- Si(111), with one H on each top Si atom, etch step (*Si)SiHF2 + H2O(g) → *SiH + SiHF2(OH)(g) (H2O breaking the last Si-Si back bond), 1.15 nm² cell: transition-state theory on rev-vdW-DF2//r2SCAN+rVV10 (remark: r2SCAN+rVV10 missed its lab check on barriers) log10 of the rate of crossing the barrier in s⁻¹ (from the gas at 1 Torr, per free site, 25 °C) -14.8, log10 of the rate of crossing the barrier in s⁻¹ (from the gas at 1 Torr, per free site, 250 °C) -7.5, log10 of the rate of crossing the barrier in s⁻¹ (from the gas at 1 Torr, per free site, 600 °C) -3.5, log10 of the rate constant of crossing the barrier in s⁻¹ (from the adsorbed state, 25 °C) -8.7, log10 of the rate constant of crossing the barrier in s⁻¹ (from the adsorbed state, 250 °C) -0.5
- amorphous InGaO_x (In/Ga = 1/1), Ga atom (bonded to 4 O; 3.29 Å from the defect) at an O vacancy holding one H (charge -1; as H on metal; the missing O was bonded to 2 In and 1 Ga; nearest metals Ga at 1.7 Å, In at 2.3 Å, In at 2.4 Å, Ga at 3.1 Å and In at 3.2 Å): r2SCAN (remark: not checked against measurements; a learned potential made the glass; metals trap two of the electrons, and in HSE06 such forms are almost never as stable as charge +1; without the cell's charged background, about 0.2 eV higher per unit of positive charge; with the core hole its sign may differ) initial-state Ga 1s binding-energy shift (relative to its element's mean in the defect-free film) -0.56 eV, initial-state Ga 1s binding-energy shift (relative to the same atom without the defect) -0.28 eV